Calculated properties

Formula; Case; Functional; Remark; In 3d core-level shift (CLS) from the mean In binding energy in the pristine film [eV]
InGaZnO₄ in the amorphous state; "In atom (neighbours O at 2.09, 2.10, 2.14 and 2.45 Å; H at 1.79 Å; nearest metal Ga at 3.14 Å; 1.79 Å from the defect) at interstitial H (charge -1; as H on metal; nearest metals In at 1.8 Å, Zn at 2.0 Å, Ga at 2.9 Å, Ga at 3.0 Å and Ga at 3.2 Å)"; LAK ΔSCF on r2SCAN geometries; "not checked against measurements; a learned potential made the glass; usually not the lowest form at this charge; includes a lasting rearrangement of the glass; without the cell's charged background, about 0.2 eV higher per unit of positive charge"; -0.16